Computed values

* TaRu7 in P-6m2, no. 187: WC density of electronic states g(E) within roughly 0.2 eV on either side of the Fermi level 0.874 states/eV per atom
* Mo2GaC MAX phase, +1% uniaxial strain along [1-100]: OFR2 density of electronic states g(E) within roughly 0.2 eV on either side of the Fermi level 0.576 states/eV per atom